DFT results

HSE06 ΔSCF on r²SCAN+rVV10 geometries run on am-HfO2 with a surface OH concentration of 6.7 per nm², F atom (bonded to W, and to Hf of the surface) of intact adsorbed WF6, coverage 0.84 per nm² (remark: its lab check passed, but had no case like this; one small patch, and a learned potential made the glass; partly dissociated, with a bond stretched by over 18%; a bond of the surface opens) finished: EB(F 1s) (adsorbate-free surface E_vac = 0, calibrated to one experimental line) = 689.36 eV
r²SCAN ΔSCF on r²SCAN+rVV10 geometries run on TiN(111) with a mixed O/OH termination (O:OH = 2:1) filling all sites of the next N layer, F atom (bonded to Mo; F-Mo 1.85 Å; one of 2 alike) of intact adsorbed MoF6, coverage 1.08 per nm² (remark: its lab check passed, but had no case like this; an idealized termination; may be in another magnetic state; a bond of the surface opens; a charge-transfer final state, so the main line may lie higher) finished: Fermi-referenced F 1s XPS binding energy calibrated to a single measured peak = 683.29 eV
PBEsol ΔSCF on r²SCAN+rVV10 geometries run on bare C54-TiSi2(001), F atom (bonded to Si, and to Ti of the surface; one of 2 alike) of intact adsorbed SiF4, coverage 0.64 per nm² (remark: its lab check passed, but had no case like this; the thin slab distorts; the surface is metastable, as it has a lower form; a bond of the surface opens) finished: Fermi-referenced F 1s XPS binding energy calibrated to a single measured peak = 685.76 eV
PBEsol ΔSCF on r²SCAN+rVV10 geometries run on dehydrated amorphous SiO2 with strained, exposed Si sites and 1.4 free OH/nm², F atom (bonded to Hf; one of 3 alike) of intact adsorbed HfF4, coverage 0.69 per nm² (remark: its lab check passed, but had no case like this; one small patch, and a learned potential made the glass; the surface is metastable, as it has a lower form; partly dissociated, with a bond stretched by over 18%; at best metastable, as a reacted form is lower) finished: EB(F 1s) (adsorbate-free surface E_vac = 0, calibrated to one experimental line) = 690.86 eV
RPBE ΔSCF on r²SCAN+rVV10 geometries run on pristine W(110), F atom (bonded to 3 W of the surface; one of 2 alike) of reacted ClF3 (split into Cl (on W) and 3 × F (on W)), coverage 0.88 per nm² (remark: its lab check passed, but had no case like this; other products may be lower) finished: Fermi-referenced F 1s XPS binding energy calibrated to a single measured peak = 684.76 eV
PBEsol ΔSCF on r²SCAN+rVV10 geometries run on dimerized Si(100) (2×1) fully covered by OH/H pairs, one per dimer, with the OH groups in line along one side of the row, F atom (in C4F5; bonded to C; F-C 1.32 Å; one of 4 alike) of reacted hexafluorobutadiene (split into C4F5 (on Si) and F (on Si)), coverage 0.85 per nm² (remark: its lab check passed, but had no case like this; other products may be lower) finished: EB(F 1s) (adsorbate-free surface E_vac = 0, calibrated to one experimental line) = 692.92 eV
PBEsol ΔSCF on r²SCAN+rVV10 geometries run on pristine Rh(111), F atom (bonded to Mo, and to Rh of the surface; one of 4 alike) of intact adsorbed MoF6, coverage 1.01 per nm² (remark: its lab check passed, but had no case like this) finished: Fermi-referenced F 1s XPS binding energy calibrated to a single measured peak = 683.21 eV
RPBE ΔSCF on r²SCAN+rVV10 geometries run on pristine RuAl (110) facet, F atom (bonded to Al of the surface) of reacted CF2 (split into CF (on Ru) and F (on Al)), coverage 1.00 per nm² (remark: its lab check passed, but had no case like this; other products may be lower) finished: Fermi-referenced F 1s XPS binding energy calibrated to a single measured peak = 684.14 eV